First-principles data

Cu lattice self-diffusion | rev-vdW-DF2 (remark: the same calculation in r2SCAN missed its lab check) | migration barrier of the Cu vacancy 0.72 eV | migration barrier of the Cu self-interstitial 0.12 eV